DFT results

DFT-PBEsol predicts that GaAlAsSb [R3m] has an elastic constant C13 of 30.84 GPa, an elastic constant C33 of 121.0 GPa and an elastic constant C44 of 30.15 GPa. DFT-HSE06 gives a 2D sheet of CdZnF4 an ionization energy of 10.46 eV. DFT-r2SCAN predicts that Mg2Pt [P6222] (biaxially strained by -1% in the (10-10) plane) has a volume of 18.4 Å³/atom. MACE-MPA-0 (machine-learned potential) gives Mg2Co3Ni3C2 [P4mm] a bulk modulus of 160 GPa.